Simulation summary

compound, space group, experimental value, functional, calculated band gap [eV]
BN (boron nitride), "Cmme, no. 67", "BN (hexagonal, P63/mmc): band gap = 5.95 eV (single crystal, direct, estimated from experiment)", r²SCAN+D4, 3.66
Li2RhSn, "F-43m, no. 216", -, GGA-PBEsol, 0.00
LiZn4N3, "R-3m, no. 166", -, r²SCAN, 0.15
NiGeSe, "F-43m, no. 216", -, GGA-PBEsol, 0.00
RbAu (rubidium auride), "Cmcm, no. 63", -, r²SCAN+rVV10, 0.21
NaCa4Al3O9, "R-3, no. 148", -, HSE, 4.56
RbNbO3 (rubidium niobate), "P4mm, no. 99", -, HSE, 2.87
K2Ca2NF3, R-3m, -, HSE, 2.50